Computed values

the gas-phase dissociative electron attachment e⁻ + CO(OH)2 → HOCO2⁻ + H, parent molecule: carbonic acid | r²SCAN-D4//ωB97X-D3(BJ) (remark: not checked against measurements) | 0 K thermochemical limit for the reaction: 0.98 eV
the gas-phase dissociative ionization e⁻ + InMe2(CH2tBu) → InMe(CH2tBu)⁺ + CH3 + 2 e⁻ | PBE0-D3(BJ)//ωB97X-D3(BJ) (remark: not checked against measurements) | 0 K thermochemical limit for the reaction: 8.10 eV
the gas-phase dissociative electron attachment e⁻ + CH2Br2 → CHBr2 + H⁻ | B2GP-PLYP-D3(BJ)//ωB97X-D3(BJ) (remark: not checked against measurements) | 0 K thermochemical limit for the reaction: 3.53 eV
the gas-phase dissociative ionization e⁻ + TiF4(thf) → TiF4 + THF⁺ + 2 e⁻, thf: tetrahydrofuran | ωB97M-V//ωB97X-D3(BJ) (remark: not checked against measurements) | 0 K thermochemical limit for the reaction: 9.96 eV
electron-induced dipolar dissociation of gaseous TiF2Cl2 into Cl⁻ and TiF2Cl⁺ | B2GP-PLYP-D3(BJ)//ωB97X-D3(BJ) (remark: not checked against measurements) | 0 K thermochemical limit for the reaction: 9.68 eV
gas-phase dissociative electron attachment e⁻ + SiPhCl2 → SiCl2 + Ph⁻ | PBE0-D3(BJ)//ωB97X-D3(BJ) (remark: not checked against measurements) | 0 K thermochemical limit for the reaction: 1.67 eV
the gas-phase dissociative electron attachment e⁻ + GeMe(SiH3) → GeMe + SiH3⁻ | ωB97M-V//ωB97X-D3(BJ) (remark: not checked against measurements) | 0 K thermochemical limit for the reaction: 0.95 eV
reaction RuF2Cl(g) + e⁻ → RuF2⁺(g) + Cl(g) + 2e⁻ | CCSD(T)//ωB97X-D3(BJ) (remark: not checked against measurements) | 0 K thermochemical limit for the reaction: 12.84 eV
the gas-phase ion-pair formation e⁻ + AlI3 → AlI2⁺ + I⁻ + e⁻ | r²SCAN-D4//ωB97X-D3(BJ) (remark: not checked against measurements) | 0 K thermochemical limit for the reaction: 7.54 eV
fragmentation of an isolated GaH2(AsH3) molecule into GaH2⁻ and AsH3 upon electron attachment | ωB97M-V//ωB97X-D3(BJ) (remark: not checked against measurements) | 0 K thermochemical limit for the reaction: -0.90 eV
gas-phase dissociative ionization e⁻ + MoO2Cl2(py) → MoOCl2(py)⁺ + O + 2 e⁻, py: pyridine | PBE0-D3(BJ)//ωB97X-D3(BJ) (remark: not checked against measurements) | 0 K thermochemical limit for the reaction: 12.29 eV
gas-phase dissociative ionization e⁻ + Ru(allyl)Br(CO)3 → Ru(allyl)Br(CO)2 + CO⁺ + 2 e⁻ | r²SCAN-D4//ωB97X-D3(BJ) (remark: not checked against measurements) | 0 K thermochemical limit for the reaction: 15.41 eV
dissociative electron ionisation of isolated HfCl(OH)3 (products: HfCl(OH)2, OH⁺, 2 e⁻) | B2GP-PLYP-D3(BJ)//ωB97X-D3(BJ) (remark: not checked against measurements) | 0 K thermochemical limit for the reaction: 18.65 eV
the gas-phase dissociative electron attachment e⁻ + WCl5(SMe) → WCl5 + SMe⁻ | ωB97M-V//ωB97X-D3(BJ) (remark: not checked against measurements; far from the other functionals) | 0 K thermochemical limit for the reaction: -0.66 eV
reaction ICN(g) + e⁻ → CI⁺(g) + N(g) + 2e⁻, parent molecule: cyanogen iodide | PBE0-D3(BJ)//ωB97X-D3(BJ) | 0 K thermochemical limit for the reaction: 16.94 eV
electron-induced dipolar dissociation of gaseous OsF3 into F⁻ and OsF2⁺ | CCSD(T)//ωB97X-D3(BJ) (remark: not checked against measurements) | 0 K thermochemical limit for the reaction: 10.16 eV
gas-phase dissociative ionization e⁻ + BCl3(thf) → BCl2(thf) + Cl⁺ + 2 e⁻, thf: tetrahydrofuran | ωB97M-V//ωB97X-D3(BJ) (remark: not checked against measurements) | 0 K thermochemical limit for the reaction: 18.12 eV
the gas-phase dissociative ionization e⁻ + Hf(NMe2)(OH)3 → Hf(OH)3 + NMe2⁺ + 2 e⁻ | B2GP-PLYP-D3(BJ)//ωB97X-D3(BJ) (remark: not checked against measurements; a ground state's spin is unsure; the ion is taken intact, though it has a lower isomer) | 0 K thermochemical limit for the reaction: 12.84 eV
appearance of F⁺ from gaseous InFI2 under electron impact (co-products: InI2 + 2 e⁻) | r²SCAN-D4//ωB97X-D3(BJ) (remark: not checked against measurements) | 0 K thermochemical limit for the reaction: 21.92 eV
the gas-phase ion-pair formation e⁻ + Ga(O2CH) → Ga⁺ + O2CH⁻ + e⁻ | PBE0-D3(BJ)//ωB97X-D3(BJ) (remark: not checked against measurements) | 0 K thermochemical limit for the reaction: 7.32 eV
the gas-phase dissociative ionization e⁻ + HtBu-amd → tBu-amd⁺ (rearranged) + H + 2 e⁻, parent molecule: N,N'-di-tert-butylacetamidine | ωB97M-V//ωB97X-D3(BJ) | 0 K thermochemical limit for the reaction: 9.33 eV
the gas-phase dissociative ionization e⁻ + SnMe3Ph → SnMe3⁺ + Ph + 2 e⁻ | r²SCAN-D4//ωB97X-D3(BJ) (remark: not checked against measurements) | 0 K thermochemical limit for the reaction: 9.50 eV
reaction YH2(g) + e⁻ → YH⁺(g) + H(g) + 2e⁻ | r²SCAN-D4//ωB97X-D3(BJ) (remark: not checked against measurements) | 0 K thermochemical limit for the reaction: 9.01 eV
AsH2⁺ + NCO⁻ channel in the electron-impact ion-pair dissociation of gas-phase AsH2(NCO) | r²SCAN-D4//ωB97X-D3(BJ) (remark: not checked against measurements) | 0 K thermochemical limit for the reaction: 9.36 eV